First-principles data

Compound & Space group & Method & Remark & Magnetic moment [μB/atom] \\
\hline
Na2PdAs2 & Cmcm & DFT (r2SCAN) & - & 0.00 \\
quartz-type GeO₂ & - & DFT (r2SCAN) & - & 0.00 \\
thallium sulfide (TlS) & R3̄m & r2SCAN+rVV10 & - & 0.00 \\
sodium actinium technetium oxide (NaAcTc₂O₆) & R32 & r2SCAN+rVV10 & - & 0.00 \\
FeSbO₄ & P2₁/c & r2SCAN+U & - & 0.00 \\
Li₂Be(CO₃)₂ & C2 & PBE0 & - & 0.00 \\
Ni2ZrTe3 & P21/m & r2SCAN+rVV10 & the magnetic order is undecided & 0.13 \\
rubidium gold oxide (RbAuO) & I4/mmm & rev-vdW-DF2 & - & 0.00 \\